{"formula": "Hf2 Nb1 S3 Te3", "sg": "P3m1, No. 156", "case": "bismuth-for-niobium substitution (Bi_Nb), site fraction 1/4", "xc": "optB88-vdW", "remark": "doubtful: it includes the strain energy of another functional's geometry", "substitution energy [eV]": 2.01}
{"formula": "AgBi2O3F", "sg": "P21/m", "xc": "HSE06", "calculated smallest direct gap [eV]": 3.210}
{"formula": "Fe5PtPd3Ni", "sg": "P4mm", "xc": "r2SCAN", "volume [Å³ per atom]": 13.3}
{"formula": "Sr2CuGe2O7", "sg": "P-421m", "case": "(100) surface, 12.4 Å film", "xc": "HSE06", "magnetic moment [μB per atom]": 0.08}